aqueous-phase Ge–H bond cleavage by H2O in a GeH(GeH3)2–H cluster representing germanium, 1 further explicit water, in pure water, direct path with no adduct by B3LYP-D4/C-PCM (remark: this method missed its lab check; ωB97M-V's barriers for Ge and SiGe are far above those from measured etch rates) → Gibbs energy rise at 25 °C (between the two points that set ωB97M-V's barrier) 220.4 kJ/mol
aqueous oxidation of the Ge-Si bond of GeH-Si at a corner of a ten-atom cage cut from silicon and capped with H, as on a (111) face, with Si elsewhere (a cluster model of SiGe) by peracetic acid, 3 further explicit waters, etchant at 1 mol/L, multistep oxidation by B3LYP-D4/C-PCM (remark: this method missed its lab check; ωB97M-V's barriers for Ge and SiGe are far above those from measured etch rates) → Gibbs energy rise at 25 °C (between the two points that set ωB97M-V's barrier) 108.6 kJ/mol
the aqueous oxidation of the Si-Si bond of SiH(OH)-SiH2 in the ring SiH(OH)(SiH2)3 (a cluster model of amorphous silicon) by HO2⁻, 3 further explicit waters, etchant at 1 mol/L, multistep oxidation by B3LYP-D4/C-PCM (remark: this method missed its lab check) → Gibbs energy rise at 25 °C (between the two points that set ωB97M-V's barrier) 37.0 kJ/mol
Si-N bond scission by aqueous H3PO4 in Si(NH2)(OH)2-NH2 (a model cluster for Si3N4), 3 further explicit waters, etchant at 1 mol/L, associative path by B3LYP-D4/C-PCM (remark: this method missed its lab check; ωB97M-V's Si-N barriers are far below those from measured etch rates) → Gibbs energy rise at 25 °C (between the two points that set ωB97M-V's barrier) 26.6 kJ/mol